Calculated properties

With r2SCAN+rVV10, we obtain for the reaction O-H* + HfCl4 → O-HfCl3* + HCl at a full inhibitor layer of phenylphosphonic acid (bound by PhPO3H2 + OH* → PC6H5O3* + H* + H2O; 3.3 per nm²) on amorphous HfO₂ surface bearing 6.7 OH groups per nm² (1.19 nm² cell) (remark: an unconfirmed saddle; one patch of a glass that a learned potential made) a Bader charge on the reacting O atom in the transition state of -1.34 e, a Bader charge on the reacting H atom in the transition state of 0.44 e, a Bader charge on the reacting Hf atom in the transition state of 2.59 e and a Bader charge on the reacting Cl atom in the transition state of -0.51 e.
With r2SCAN+rVV10, we obtain for the reaction Ru(cymene)(chd·H)* + H2 → RuH(cymene)(chd·H)* + H* (with that H on an atom that held the fragment) on a-SiO₂:OH (4.1 per nm²) with O-Ru(cymene)(chd·H)* from the O-H* + Ru(cymene)(chd) step (1.45 nm² cell) (remark: one patch of a glass that a learned potential made; the precursor's own reaction is doubtful; the slab has a lower form) a Bader charge on the reacting O atom in the transition state of -1.56 e and a Bader charge on the reacting Ru atom in the transition state of 0.83 e.